DFT results

r2SCAN run on Co5RhTi2 (I4/mmm) finished: lattice constant a = 5.080 Å, lattice constant c = 7.212 Å
PBEsol run on TaZr2Hf3N6 (P3m1) finished: elastic constant C33 = 562.4 GPa, elastic constant C44 = 138.4 GPa, Poisson's ratio (Hill average) = 0.250
r2SCAN+rVV10 run on NiBa4 (Fdd2), neutral barium vacancy (14-fold site), supercell of 30 atoms finished: density of states within about 0.4 eV of the Fermi level = 0.982 states/eV per atom
r2SCAN run on iron diboride (P6_3/mmc) finished: density of states within about 0.2 eV of the Fermi level = 0.422 states/eV per atom